compound  symmetry  case  theory  remark  result
free-standing (011) slab of nonpolar orthorhombic (Pbcn) ZrO2 with 3 cation layers  -  indexed with a = 5.0 Å, b = 5.6 Å, c = 5.2 Å, no adsorbates  HSE06 on r²SCAN+rVV10 geometries  not checked against measurements; the Pbcn crystal isn't quite a minimum; the film left that phase as it relaxed, and what it became depends on the search; the k-mesh can miss a band edge  ionisation energy (mean of both faces) 8.36 eV; electron affinity (mean of both faces) 3.08 eV; calculated band gap (counting any surface states) 5.29 eV
cubic cobalt disilicide  #225  Pt interstitial  RPBE  not checked against measurements  formation energy relative to that of Pt's most stable site (extreme Co-rich limit, where a native defect costs no energy) 1.23 eV; formation energy relative to that of Pt's most stable site (extreme Si-rich limit, where a native defect costs no energy) 2.13 eV; formation energy relative to that of Pt's most stable site (chemical potentials midway between their two extremes) 1.68 eV
the gas-phase insertion Pt(MeCp)(CH3)3 + SiH2 → Pt(SiH2CH3)(MeCp)(CH3)2  -  -  r²SCAN-D4//ωB97X-D3(BJ)  the same calculation in ωB97M-V missed its lab check on transition metals' reaction enthalpies  reaction enthalpy at 298 K -364.9 kJ/mol
borophosphosilicate glass with a 3:2:14 molar ratio of boron to phosphorus to silicon (model composition Si28B6P4O75)  -  one He atom, deepest energy well in a single cell, centered 2.92 Å from the closest atom of the undisturbed matrix, with a closest contact of 2.94 Å between He and O  rev-vdW-DF2 on r²SCAN+rVV10 geometries  not checked against measurements; the glass is a bond-switching model  solution energy (from the free gas, negative if bound) -0.06 eV
the gas-phase dissociative electron attachment e⁻ + MoCl4(OiPr) → MoCl3(OiPr) + Cl⁻  -  -  B2GP-PLYP-D3(BJ)//ωB97X-D3(BJ)  not checked against measurements  thermochemical threshold energy at 0 K -0.92 eV
SiGe (F-43m) with Sb replacing 0.926% of the Si atoms (2.2×10²⁰ cm⁻³)  -  non-SOC calculation, ordered alloy host at its undoped r2SCAN lattice constants, periodic neutral impurity array  r2SCAN  not checked against measurements  number of free electrons per dopant 1
4-layer stack of InSe in AbbA BccB CbbC BaaB stacking  -  registry given bottom first, anions in caps  optB86b-vdW  not checked against measurements  spacing between the facing atomic planes of layers 1 and 2 (from the bottom) 3.009 Å; spacing between the facing atomic planes of layers 2 and 3 (from the bottom) 3.073 Å; spacing between the facing atomic planes of layers 3 and 4 (from the bottom) 3.011 Å
an isolated pair of neutral S and In atoms  -  lowest electronic state found, classical scattering by the repulsive part of the potential, In striking S at rest, by laboratory energy  scalar-relativistic r²SCAN  not checked against measurements; the basis may hold a barely bound electron too tightly  nuclear stopping cross section (at 13744 eV) 2920 eV Å²
β-MoSi2  P6222  interstitial Cl  r²SCAN with HSE06 band edges  an unsure finite-size correction; a lower state may be missing; this method missed its lab check  transition level above valence band (+1/-1) 0.34 eV; transition level below conduction band (+1/-1) 0.20 eV
non-polar orthorhombic (Pbcn) HfO2 with Si on 12.5% of the cation sites, with the dopants filling adjacent cation planes in turn, normal to the polar phase's a axis  -  fully relaxed Hf28Si4O64 supercell  r2SCAN  not checked against measurements  shortest edge of the pseudocubic cell 4.828 Å; middle edge of the pseudocubic cell 5.175 Å; longest edge of the pseudocubic cell 5.627 Å
HfO2 film on the Ga-terminated GaAs(001) substrate  -  model's 50 O atoms bonded to three Hf in the amorphous HfO2 in a stack  PBEsol on HSE06 geometries  atoms' shifts narrowly missed their lab check; one small model of the interface  mean initial-state O 1s binding-energy shift (relative to the mean line inside the amorphous HfO2) -0.06 eV; lowest initial-state O 1s binding-energy shift (relative to the mean line inside the amorphous HfO2) -0.58 eV; highest initial-state O 1s binding-energy shift (relative to the mean line inside the amorphous HfO2) 0.39 eV
non-crystalline Si3N4 functionalized with NH2 at 4.3 groups/nm² and NH at 4.3 groups/nm²  -  surface Si atom (bonded to 3 N, and to O of the adsorbate; 1.9 Å below the adsorbate-free surface's top heavy atom) beside adsorbed atomic O, areal coverage of 0.86 per square nanometer  r²SCAN+rVV10  one small patch, and a learned potential made the glass; the surface is metastable, as it has a lower form; a bond of the surface opens  shortest bond length Si-N 1.72 Å; longest bond length Si-N 1.76 Å; bond length Si-O (to the adsorbate) 1.67 Å